According to PBEsol on rescaled r2SCAN geometries, a free-standing 1.29 nm thick (100) film of NiAl in Pm-3m (9 atomic layers, both faces Al-terminated, with 6.1 O atoms/nm² adsorbed in an ordered layer on the top face) has a N(E_F) per atom of the conductor of 0.474 states/(eV atom).